DFT results

## Ba2Mn3CoAs4 (P42/mcm)
r2SCAN meta-GGA results
largest atomic moment: 3.89 μB
magnetisation: 0.00 T
lead of parallel spins over the best other order: -211 meV per magnetic atom

## Ba2Cd2P2Te (R-3m)
HSE06 hybrid DFT results
computed band gap: 1.37 eV

## Y3AsTe2Cl2 (Cmmm)
r2SCAN+rVV10 results
net magnetic moment: 0.00 μB/atom

## Ag2Fe4Se2S5 (C2)
r2SCAN meta-GGA results
computed least direct gap: 1.01 eV

## Sn4Cu4K5Sb6 (R-3m), spin-unpolarized
r2SCAN meta-GGA results
formation energy: -0.33 eV/atom

## pyrite-type lead dioxide
r2SCAN+rVV10 results
computed band gap: 0.00 eV
lab value: PbO2 (β, P42/mnm): optical gap 1.7 eV

## Rh2PtO4 (Pmn21)
r2SCAN meta-GGA results
computed band gap: 0.00 eV

## Be2CaN2 (I4/mcm)
HSE06 hybrid DFT results
bulk modulus in HSE06: 121 GPa
shear modulus in HSE06: 69 GPa
Young's modulus in HSE06: 174 GPa

## V3Cu2K3F22 (P-1)
r2SCAN+U+rVV10 results
density: 3.36 g/cm³
energy above competing phases: 45 meV/atom

## IrTeCl (P63/mmc)
r2SCAN+rVV10 results
volume: 25.1 Å³/atom

## NaSr2Cu3As3 (P-62m)
r2SCAN+rVV10 results
net magnetic moment: 0.00 μB/atom

## L21 SnNbCo2
r2SCAN meta-GGA results
formation energy: -0.13 eV/atom

## Co4LiCsAs4 (P4/mmm)
r2SCAN meta-GGA results
net magnetic moment: 0.00 μB/atom

## NiCo2Fe5Hf4 (P2)
r2SCAN meta-GGA results
formation energy: -0.27 eV/atom

## KCs2P7 (P1)
r2SCAN+rVV10 results
volume: 31.5 Å³/atom

## KPbP (P63mc)
r2SCAN+rVV10 results
volume: 30.6 Å³/atom

## vanadium diiodide (P-3m1)
PBE+D3 results
formation energy: -0.42 eV/atom
lab value: formation enthalpy -60.1 kcal/mol, or -0.869 eV/atom (298 K)

## Li2RbP (Pmmn), gap: HSE06, wavelength: 589, thickness: 500
r2SCAN with independent particles and HSE06's gap, where absorption reaches 1 per μm results
remark: 0.54 eV above the gap
photon energy at which absorption reaches 1 per μm: 2.10 eV

## ZnMnAs (P4/nmm)
r2SCAN meta-GGA results
formation energy: -0.12 eV/atom

## FeBa4O5 (Cmcm)
PBE+U results
volume: 20.1 Å³/atom

## tungsten pentoxide (C2/c)
r2SCAN+U results
net magnetic moment: 0.00 μB/atom

## CdAgF4 (I4/mcm)
r2SCAN meta-GGA results
density: 6.14 g/cm³
energy above competing phases: -4 meV/atom
cohesive energy: 3.16 eV/atom

## LiMn2AsO6 (P1)
r2SCAN+U results
largest atomic moment: 4.11 μB
magnetisation: 0.35 T
lead of parallel spins over the best other order: -13 meV per magnetic atom

## Mn2FeCl6 (C2/m)
r2SCAN+U results
remark: the magnetic order is undecided
net magnetic moment: 1.56 μB/atom

## In2CrAsTe3 (R3m)
r2SCAN+rVV10 results
density: 5.88 g/cm³
energy above competing phases: 28 meV/atom
cohesive energy: 3.19 eV/atom

## Cs2FeO5P (Ama2)
r2SCAN+U results
formation energy: -2.22 eV/atom

## Ca2YFe2N5 (Immm)
r2SCAN meta-GGA results
density: 4.64 g/cm³
cohesive energy: 4.91 eV/atom
states at Fermi level: 0.36 per eV per atom

## SnBr2 (P21/m)
r2SCAN+rVV10 results
volume: 34.3 Å³/atom

## W4MnFeB4 (P4/mbm)
r2SCAN meta-GGA results
largest atomic moment: 2.46 μB
magnetisation: 0.01 T
size of the spin polarisation at Fermi level: 1 %
lead of parallel spins over the best other order: -74.2 meV per magnetic atom

## Co2Ca3O4Br2 (Immm)
r2SCAN+rVV10 results
volume: 15.5 Å³/atom

## FeTlO2 (I-4)
r2SCAN+U results
largest atomic moment: 3.70 μB
magnetisation: 0.10 T
lead of parallel spins over the best other order: -293 meV per magnetic atom

## lanthanum zinc titanate (R-3)
HSE06 hybrid DFT results
net magnetic moment: 0.00 μB/atom